crystal; symmetry; system; theory; calculated energy gap [eV]
VRu2Zn; Fm-3m; (1 1 0) facet, 6.3 Å film; SOGGA; 0.00
CsPbBiCl6; P312; (11-20) facet, 7.3 Å film; r2SCAN meta-GGA; 3.98
NaIrS2; P-3m1; (10-10) facet, 9.4 Å film; DFT (PBEsol); 0.00
BaCaCuO3; C2/m; (1 0 0) facet, 12.4 Å film; r2SCAN meta-GGA; 0.00
NbRhNi; Amm2; -; DFT-LDA; 0.00
Pt3Pd2Cu; P-3m1; -; DFT (PBEsol); 0.00
V6Pb2O; P-3m1; -; r2SCAN-L; 0.00
TiMo8; C2/m; (1 0 0) facet, 6.0 Å film; DFT (PBEsol); 0.00
Mo12Co3Ir; Fm-3; -; r2SCAN meta-GGA; 0.00
MgScZr; P4/nmm; (0 0 1) facet, 13.4 Å film; r2SCAN meta-GGA; 0.00
Au2InSn; Pmmn; (1 0 0) facet, 6.4 Å film; HSEsol; 0.00
Fr2PtI6; -; (111) film, about 13 Å thick (on the ordered crystal's own axes), with Rb for the outermost Fr; HSE12; 1.82
Sr2SO5; C2; -; DSH; 4.87
CoOsF6; R-3; (11-20) facet, 13.0 Å film; HISS; 2.59
ordered Cd0.2Zn0.8S0.6Te0.4; Imm2; -; HSE06 hybrid DFT; 1.56
CaMn4Ge6; I-42m; (001) surface, 13.1 Å film; r2SCAN meta-GGA; 0.00